DFT results

| Compound | Symmetry | Case | Functional | Remark | Energy of substitution [eV] |
|---|---|---|---|---|---|
| hafnium zirconium platinum selenide (HfZr₂PtSe₈) | P2/m, #10 | tellurium substituting for selenium (Te(Se)) (next to 2 Pt and 1 Zr), substitution level 1/16 | DFT-r2SCAN | doubtful: it includes the strain energy of another functional's geometry | 0.30 |
| tantalum niobium antimonide (Ta₂NbSb) | P4₂/mmc, #131 | titanium substituting for niobium (Ti(Nb)), substitution level 1/8 | DFT-PBEsol | - | -0.06 |
| ordered SnS₁.₅Se₀.₅ | C2, #5 | antimony substituting for sulfur (Sb(S)) (site 2 of 2), substitution level 1/18 | PET-OMat-S (machine-learned potential) | - | 1.37 |
| W3MoS3Se5 | P3m1 | Cl substituting for Se (site 1 of 5), 1 in 15 | PET-OMat-S (machine-learned potential) | doubtful: it includes the strain energy of another functional's geometry | 0.46 |
| Cd₆HgS₄Se₃ | R3m, #160 | indium substituting for cadmium (In(Cd)) (site 4 of 6), substitution level 1/18 | r²SCAN+rVV10 | doubtful: it includes the strain energy of another functional's geometry | 0.75 |
| Co3GaAl2 | P4/mmm | Cu substituting for Ga, 1 in 4 | r²SCAN+rVV10 | doubtful: it includes the strain energy of another functional's geometry | 0.91 |
| Nb2V3Fe | R-3m | Mo substituting for Fe, 1 in 4 | revTPSS | doubtful: it includes the strain energy of another functional's geometry | 0.20 |
| Heusler FeCo₂Ge | Fm3̄m, #225 | bismuth substituting for cobalt (Bi(Co)), substitution level 1/16 | DFT-r2SCAN | - | 6.25 |
| molybdenum phosphide (MoP₂) | Cmc2₁, #36 | platinum substituting for molybdenum (Pt(Mo)), substitution level 1/12 | PET-MAD-S 1.6 (machine-learned potential) | - | 1.86 |
| titanium vanadium molybdenum nitride (TiVMo₂N₄) | P6̄m2, #187 | sulfur substituting for nitrogen (S(N)) (next to 3 Mo and 3 V), substitution level 1/16 | DFT-PBEsol | - | 1.80 |
| intermetallic Mo₂Cr₃Fe | R3̄m, #166 | lead substituting for molybdenum (Pb(Mo)), substitution level 1/8 | DFT-PBEsol | - | 1.57 |
| ThSi2-type YSi₂ | I4₁/amd, #141 | cerium substituting for yttrium (Ce(Y)), substitution level 1/10 | DFT-PBEsol | - | -0.27 |
| titanium cobalt germanide (Ti₄Co₇Ge₆) | Im3̄m, #229 | indium substituting for germanium (In(Ge)), substitution level 1/12 | DFT-HSE06 | - | 1.41 |
| intermetallic Ta₃W₄Cr | P4/mmm, #123 | manganese substituting for chromium (Mn(Cr)), substitution level 1/4 | MACE-MPA-0 (machine-learned potential) | - | -0.08 |
| Cu₂CdGeSSe₃ | P1, #1 | mercury substituting for cadmium (Hg(Cd)), substitution level 1/5 | DFT-r2SCAN | - | 1.00 |
| MnFe2Si | Fm-3m | Co substituting for Si, 1 in 8 | vdW-DF2 | doubtful: it includes the strain energy of another functional's geometry | 1.61 |